Computed values

HSE gives LiLa4NiO8 (Cmmm, No. 65) a sizes of the largest moments within atomic spheres (Ni) of 0.84 μB. r²SCAN predicts that Ir3InGa2 (P4/mmm, No. 123) has an interband ε2 (3 eV) of 12 and an interband ε2 (5 eV) of 7.6. r²SCAN predicts that MgFeCoP2 (I-4m2, No. 119) has a states at the Fermi level per eV per atom of its element (Fe 3d) of 0.60, a states at the Fermi level per eV per atom of its element (Co 3d) of 0.35 and a states at the Fermi level per eV per atom of its element (P 3p) of 0.14. r²SCAN predicts that ScMg3 (Fm-3m, No. 225) has an interband ε2 (3 eV) of 9.5 and an interband ε2 (5 eV) of 3.8. r²SCAN + SOC gives K2PbUO6 (Fm-3m) a r2SCAN gap with the coupling of 1.84 eV. HSE gives NbF5 (Pmc21) a calculated least direct gap of 7.19 eV and a calculated band gap with spin-orbit coupling of 7.13 eV. r²SCAN predicts that Ag6AlSn (P4/mmm, No. 123) has a mean Bader charge (Ag) of -0.21 e, a mean Bader charge (Al) of 1.01 e and a mean Bader charge (Sn) of 0.25 e. r²SCAN predicts that the 119Sn Mössbauer effect in NbRh3Sn2 (Imma, No. 74) has a mean isomer shift against CaSnO3 or SnO2 of 1.40 mm/s. r²SCAN predicts that SrMg22Zn6 (Fm-3m) has an absorption of a small sphere in water (400 to 700 nm) of 9.4 μm²/μm³ and an absorption of a small sphere in water (700 to 1350 nm) of 2.3 μm²/μm³. r²SCAN gives Pd3Cu2As (Cmmm, No. 65) a volume of 14.0 Å³ per atom. r²SCAN predicts that CaYSbO (P4/nmm, No. 129) has a bulk modulus of 73 GPa. r²SCAN predicts that Hf2FeCo (P4/mmm, No. 123) has a states at Fermi level with spin-orbit coupling of 0.42 per eV per atom and a cohesive energy with spin-orbit coupling of 5.60 eV/atom.